Computed values

HO$_2$⁻-driven oxidation in aqueous medium of the Ge–Si bond in a cluster mimicking SiGe beneath a native oxide film (Ge(OSiH$_3$)$_3$-SiH$_3$), microsolvated by 3 additional H2O, c(etchant) = 1 mol/L, oxidation in multiple steps
functional: ωB97M-V/SMD//B3LYP-D4
remark: this method missed its lab check
Gibbs energy of the reactant complex relative to the separated reactants (25 °C): 20.1 kJ/mol
Gibbs energy of the first intermediate relative to the separated reactants (adduct, 25 °C): -14.0 kJ/mol
Gibbs energy of the second transition state relative to the separated reactants (Si-O forms and Ge-O breaks, 25 °C): 11.9 kJ/mol
Gibbs energy of the second intermediate relative to the separated reactants (with the bond whole, 25 °C): -3.5 kJ/mol
Gibbs energy of the third intermediate relative to the separated reactants (with the bond broken and nothing in its place, 25 °C): -76.1 kJ/mol
Gibbs energy of the fourth transition state relative to the separated reactants (Ge-O forms and O-O breaks, 25 °C): -24.4 kJ/mol

aqueous-phase water attack that cleaves the Si-C bond of a low-k carbon-doped oxide model (the Si(OH)$_2$F-CH$_3$ cluster), microsolvated by 3 additional waters, in pure water, direct adduct-free channel
functional: DLPNO-CCSD(T)/CBS//B3LYP-D4 plus ωB97M-V/SMD solvation
remark: this method missed its lab check
Gibbs energy of the reactant complex relative to the separated reactants (25 °C): 10.3 kJ/mol
Gibbs energy of the transition state relative to the separated reactants (Si-O forms, Si-C breaks and 3 H transfers, 25 °C): 197.8 kJ/mol
Gibbs energy of the product complex relative to the separated reactants (25 °C): -77.8 kJ/mol

reaction of Si(OH)$_3$-NHSiH$_3$ (Si3N4 cluster model) with two HF in water to break the Si–N bond, extra explicit H2O: 3, etchant: 1 mol/L, preassociated, mechanism: associative
functional: ωB97M-V/C-PCM//B3LYP-D4
remark: this method missed its lab check
Gibbs energy of the reactant complex relative to the separated reactants (25 °C): 22.0 kJ/mol
Gibbs energy of the first transition state relative to the separated reactants (Si-F forms and H transfer, 25 °C): 34.5 kJ/mol
Gibbs energy of the intermediate relative to the separated reactants (adduct, 25 °C): -6.6 kJ/mol
Gibbs energy of the second transition state relative to the separated reactants (Si-N breaks, 25 °C): -0.6 kJ/mol
Gibbs energy of the product complex relative to the separated reactants (25 °C): -55.8 kJ/mol

Al–O bond cleavage in Al(OH)F(H$_2$O)-OAl(OH)$_2$(H$_2$O) (a cluster model of Al$_2$O$_3$) by OH⁻ in aqueous solution, hydrolysis reaction, 3 additional explicit waters, etchant concentration 1 mol/L
functional: r2SCAN-D4/SMD//B3LYP-D4
remark: this method missed its lab check; includes the metal's uptake of water; the metal may hold too few waters; forms with a further bridge, which can be much lower, were left out
Gibbs energy of the reactant complex relative to the separated reactants (25 °C): -69.9 kJ/mol
Gibbs energy of the transition state relative to the separated reactants (Al-O breaks, 25 °C): -40.7 kJ/mol
Gibbs energy of the product complex relative to the separated reactants (25 °C): -58.8 kJ/mol

breaking of the Si-O bond in a cluster model of SiO$_2$, Si(OSiH$_3$)$_2$(OCH$_3$)-OSiH$_3$, on reaction with HF in the aqueous phase, explicit solvation by 3 further H2O, 1 mol dm⁻³ etchant, by an associative mechanism
functional: r2SCAN-D4/SMD//B3LYP-D4
remark: this method missed its lab check
Gibbs energy of the reactant complex relative to the separated reactants (25 °C): 26.8 kJ/mol
Gibbs energy of the first transition state relative to the separated reactants (Si-F forms and H transfer, 25 °C): 58.8 kJ/mol
Gibbs energy of the first intermediate relative to the separated reactants (adduct, 25 °C): 43.3 kJ/mol
Gibbs energy of the second intermediate relative to the separated reactants (adduct, 25 °C): 44.4 kJ/mol
Gibbs energy of the product complex relative to the separated reactants (25 °C): 26.5 kJ/mol

aqueous Si-Cl bond hydrolysis in the halogen-etched Si model cluster SiH$_2$(SiH$_3$)-Cl, pure water, 3 explicit water molecules added, via the associative pathway
functional: r2SCAN-D4/SMD//B3LYP-D4
remark: this method missed its lab check
Gibbs energy of the reactant complex relative to the separated reactants (25 °C): 19.8 kJ/mol
Gibbs energy of the intermediate relative to the separated reactants (adduct, 25 °C): 15.4 kJ/mol
Gibbs energy of the second transition state relative to the separated reactants (Si-Cl breaks and 2 H transfers, 25 °C): 14.5 kJ/mol
Gibbs energy of the product complex relative to the separated reactants (25 °C): -7.1 kJ/mol

neutral Si–Sn bond hydrolysis in SiF$_3$–SnH$_3$ (SiGeSn cluster model) in water, pure water, 3 explicit water molecules added, via the associative pathway
functional: PBE0-D3(BJ)/SMD//B3LYP-D4
remark: this method missed its lab check
Gibbs energy of the reactant complex relative to the separated reactants (25 °C): 25.2 kJ/mol
Gibbs energy of the first transition state relative to the separated reactants (Si-O forms, 25 °C): 29.9 kJ/mol
Gibbs energy of the first intermediate relative to the separated reactants (adduct, 25 °C): 18.4 kJ/mol
Gibbs energy of the second intermediate relative to the separated reactants (adduct, 25 °C): 14.1 kJ/mol
Gibbs energy of the third transition state relative to the separated reactants (Si-Sn breaks, 25 °C): 51.1 kJ/mol
Gibbs energy of the third intermediate relative to the separated reactants (with the bond broken and a new group on the center, 25 °C): 26.0 kJ/mol

the aqueous oxidation of the Ge-Si bond of Ge(SiH3)2(OH)-SiH3 (a cluster model of SiGe) by peracetic acid, 3 further explicit waters, etchant at 1 mol/L, multistep oxidation
functional: PBE0-D3(BJ)/SMD//B3LYP-D4
remark: this method missed its lab check
Gibbs energy of the reactant complex relative to the separated reactants (25 °C): 13.9 kJ/mol
Gibbs energy of the intermediate relative to the separated reactants (with the bond whole, 25 °C): 50.8 kJ/mol
Gibbs energy of the second transition state relative to the separated reactants (Ge-O forms, Ge-Si breaks and O-O breaks, 25 °C): 59.2 kJ/mol
Gibbs energy of the product complex relative to the separated reactants (25 °C): -408.2 kJ/mol